Simulation summary

Zn and Hf co-doped wurtzite Al0.75Sc0.25N (8.33% and 8.33% of cation sites, respectively), cell and ions relaxed to zero stress, single Al28Sc12Hf4Zn4N48 SQS cell / DFT-r2SCAN / ε_⊥^S (static, E ⊥ c) 9.85 / static dielectric tensor component ε_33 at fixed strain 13.85
Mg and Si co-doped wurtzite AlN (8.33% and 8.33% of cation sites, respectively), film orientation (0001), +1% biaxial strain, Al40Mg4Si4N48 simulation cell, one quasi-random structure / DFT-r2SCAN (remark: not checked against measurements) / ε_⊥^S (static, E ⊥ c) 8.16 / static dielectric tensor component ε_33 at fixed strain 9.52
Al0.75Sc0.25N (wurtzite), Ga content 50% of cation sites, cell and ions relaxed to zero stress, single Ga24Sc12Al12N48 SQS cell / DFT-PBEsol / ε_⊥^S (static, E ⊥ c) 10.51 / static dielectric tensor component ε_33 at fixed strain 12.91
wurtzite Al0.83Sc0.17N with Gd on 8.33% of the cation sites, stress-free, one quasi-random Al36Sc8Gd4N48 cell / DFT-PBEsol / ε_⊥^S (static, E ⊥ c) 9.93 / static dielectric tensor component ε_33 at fixed strain 13.01
Zn and Zr co-doped wurtzite AlN (16.7% and 16.7% of cation sites, respectively), film orientation (0001), +2% biaxial strain, Al32Zn8Zr8N48 simulation cell, one quasi-random structure / DFT-r2SCAN (remark: not checked against measurements) / ε_⊥^S (static, E ⊥ c) 10.48 / static dielectric tensor component ε_33 at fixed strain 15.05
wurtzite-structure ZnO, (0001)-oriented film, 0% biaxial strain / DFT-r2SCAN (remark: not checked against measurements) / ε_⊥^S (static, E ⊥ c) 8.81 / static dielectric tensor component ε_33 at fixed strain 9.65
GaN (wurtzite), Sc content 25% of cation sites, film orientation (0001), +3% biaxial strain, Ga36Sc12N48 simulation cell, one quasi-random structure / r2SCAN+rVV10 (remark: not checked against measurements) / ε_⊥^S (static, E ⊥ c) 11.24 / static dielectric tensor component ε_33 at fixed strain 14.42
Y-doped wurtzite AlN with Y on 8.33% of cation sites, filling adjacent (0001) planes one after another, Al44Y4N48 cell at its equilibrium lattice parameters / r2SCAN+rVV10 / ε_⊥^S (static, E ⊥ c) 8.58 / static dielectric tensor component ε_33 at fixed strain 9.79
wurtzite AlN with Mg on 25% of the cation sites and Ta on 12.5% of the cation sites, (0001) film at -1% biaxial strain, one quasi-random Al30Mg12Ta6N48 cell / DFT-r2SCAN (remark: not checked against measurements) / ε_⊥^S (static, E ⊥ c) 8.76 / static dielectric tensor component ε_33 at fixed strain 10.82
AlN (wurtzite), In content 33.3% of cation sites, film orientation (0001), -3% biaxial strain, Al32In16N48 simulation cell, one quasi-random structure / DFT-PBEsol (remark: not checked against measurements) / ε_⊥^S (static, E ⊥ c) 9.21 / static dielectric tensor component ε_33 at fixed strain 10.55
Al0.75Sc0.25N (wurtzite), Ga content 16.7% of cation sites, film orientation (0001), +2% biaxial strain, Al28Sc12Ga8N48 simulation cell, one quasi-random structure / DFT (LDA) (remark: not checked against measurements) / ε_⊥^S (static, E ⊥ c) 10.02 / static dielectric tensor component ε_33 at fixed strain 14.01
Mg and Sn co-doped wurtzite AlN (25% and 25% of cation sites, respectively), cell and ions relaxed to zero stress, single Al24Mg12Sn12N48 SQS cell / DFT (LDA) / ε_⊥^S (static, E ⊥ c) 9.62 / static dielectric tensor component ε_33 at fixed strain 11.35
Ca and Hf co-doped wurtzite AlN (12.5% and 12.5% of cation sites, respectively), cell and ions relaxed to zero stress, single Al36Ca6Hf6N48 SQS cell / r2SCAN+rVV10 / ε_⊥^S (static, E ⊥ c) 9.22 / static dielectric tensor component ε_33 at fixed strain 11.60
wurtzite Al0.67Sc0.33N carrying Si on the cation sublattice at 4.17% site occupancy and C on the anion sublattice at 4.17% site occupancy, cell and ions relaxed to zero stress, single Al30Sc16Si2C2N46 SQS cell / DFT-r2SCAN / ε_⊥^S (static, E ⊥ c) 9.74 / static dielectric tensor component ε_33 at fixed strain 13.76
Ca and Zr co-doped wurtzite GaN (25% and 25% of cation sites, respectively), cell and ions relaxed to zero stress, single Ga24Ca12Zr12N48 SQS cell / DFT (LDA) (remark: not checked against measurements) / ε_⊥^S (static, E ⊥ c) 12.31 / static dielectric tensor component ε_33 at fixed strain 16.30
Ca and V co-doped wurtzite AlN (8.33% and 4.17% of cation sites, respectively), cell and ions relaxed to zero stress, single Al42Ca4V2N48 SQS cell / DFT-r2SCAN / ε_⊥^S (static, E ⊥ c) 8.85 / static dielectric tensor component ε_33 at fixed strain 10.61
Ca and Si co-doped wurtzite AlN (8.33% and 8.33% of cation sites, respectively), film orientation (0001), +3% biaxial strain, Al40Ca4Si4N48 simulation cell, one quasi-random structure / DFT-r2SCAN (remark: not checked against measurements) / ε_⊥^S (static, E ⊥ c) 9.17 / static dielectric tensor component ε_33 at fixed strain 10.50
Li and Al co-doped wurtzite ZnO (8.33% and 8.33% of cation sites, respectively), cell and ions relaxed to zero stress, single Zn40Li4Al4O48 SQS cell / r2SCAN+rVV10 (remark: not checked against measurements) / ε_⊥^S (static, E ⊥ c) 8.59 / static dielectric tensor component ε_33 at fixed strain 9.68
Ca and Ti co-doped wurtzite AlN (16.7% and 16.7% of cation sites, respectively), film orientation (0001), -3% biaxial strain, Al32Ca8Ti8N48 simulation cell, one quasi-random structure / DFT-r2SCAN (remark: not checked against measurements) / ε_⊥^S (static, E ⊥ c) 9.88 / static dielectric tensor component ε_33 at fixed strain 12.06
Be and Ti co-doped wurtzite AlN (25% and 25% of cation sites, respectively), cell and ions relaxed to zero stress, single Al24Be12Ti12N48 SQS cell / DFT (LDA) (remark: functionals disagree widely) / ε_⊥^S (static, E ⊥ c) 11.72 / static dielectric tensor component ε_33 at fixed strain 21.98
wurtzite AlN with Mg on 25% of the cation sites and V on 12.5% of the cation sites, stress-free, one quasi-random Al30Mg12V6N48 cell / DFT-PBEsol (remark: the gap is narrow, which makes responses unsure) / ε_⊥^S (static, E ⊥ c) 10.90 / static dielectric tensor component ε_33 at fixed strain 14.11
In and La co-doped wurtzite AlN (8.33% and 8.33% of cation sites, respectively), cell and ions relaxed to zero stress, single Al40In4La4N48 SQS cell / DFT-r2SCAN / ε_⊥^S (static, E ⊥ c) 9.86 / static dielectric tensor component ε_33 at fixed strain 11.51
AlN (wurtzite), Y content 33.3% of cation sites, film orientation (0001), -1% biaxial strain, Al32Y16N48 simulation cell, one quasi-random structure / DFT-PBEsol (remark: not checked against measurements) / ε_⊥^S (static, E ⊥ c) 10.84 / static dielectric tensor component ε_33 at fixed strain 13.88
Mg and Nb co-doped wurtzite GaN (33.3% and 16.7% of cation sites, respectively), cell and ions relaxed to zero stress, single Ga24Mg16Nb8N48 SQS cell / r2SCAN+rVV10 (remark: not checked against measurements) / ε_⊥^S (static, E ⊥ c) 11.15 / static dielectric tensor component ε_33 at fixed strain 13.39
wurtzite AlN with Si on 6.25% of the cation sites and compensating vacancies on 2.08% of the cation sites, (0001) film at +1% biaxial strain, one quasi-random Al44Si3N48 cell / DFT-PBEsol (remark: not checked against measurements) / ε_⊥^S (static, E ⊥ c) 8.61 / static dielectric tensor component ε_33 at fixed strain 10.23
B4 Al0.75Sc0.25N with 4.17% As occupancy of the anion site, cell and ions relaxed to zero stress, single Al36Sc12N46As2 SQS cell / DFT-PBEsol / ε_⊥^S (static, E ⊥ c) 10.45 / static dielectric tensor component ε_33 at fixed strain 13.75
ZnO (wurtzite), Mg content 66.7% of cation sites, film orientation (0001), +2% biaxial strain, Mg32Zn16O48 simulation cell, one quasi-random structure / DFT-PBEsol (remark: not checked against measurements) / ε_⊥^S (static, E ⊥ c) 6.84 / static dielectric tensor component ε_33 at fixed strain 9.03
GaN (wurtzite), Er content 4.17% of cation sites, cell and ions relaxed to zero stress, single Ga46Er2N48 SQS cell / r2SCAN+rVV10 (remark: not checked against measurements) / ε_⊥^S (static, E ⊥ c) 9.77 / static dielectric tensor component ε_33 at fixed strain 10.86
Al0.67Sc0.33N (wurtzite), Y content 16.7% of cation sites, cell and ions relaxed to zero stress, single Al24Sc16Y8N48 SQS cell / DFT (LDA) / ε_⊥^S (static, E ⊥ c) 11.05 / static dielectric tensor component ε_33 at fixed strain 17.14
Zn and Hf co-doped wurtzite GaN (12.5% and 12.5% of cation sites, respectively), cell and ions relaxed to zero stress, single Ga36Zn6Hf6N48 SQS cell / DFT-r2SCAN (remark: not checked against measurements) / ε_⊥^S (static, E ⊥ c) 10.52 / static dielectric tensor component ε_33 at fixed strain 13.17
wurtzite GaN with Sc on 50% of the cation sites, (0001) film at -1% biaxial strain, one quasi-random Ga24Sc24N48 cell / DFT (LDA) (remark: not checked against measurements) / ε_⊥^S (static, E ⊥ c) 11.31 / static dielectric tensor component ε_33 at fixed strain 15.19
Mg and Ti co-doped wurtzite GaN (16.7% and 16.7% of cation sites, respectively), film orientation (0001), 0% biaxial strain, Ga32Mg8Ti8N48 simulation cell, one quasi-random structure / DFT-PBEsol (remark: not checked against measurements) / ε_⊥^S (static, E ⊥ c) 11.51 / static dielectric tensor component ε_33 at fixed strain 13.41